DFT-PBEsol run on Sn2Pb3Ge5 in C2 finished: mean distance from Pb to its 4 nearest neighbours = 2.732 Å
rVV10 run on PbGeF4 in P21 finished: mean distance from Pb to its 4 nearest neighbours = 2.513 Å
DFT-r2SCAN run on Pb2Si3Ge5 in C2 finished: mean distance from Pb to its 4 nearest neighbours = 2.704 Å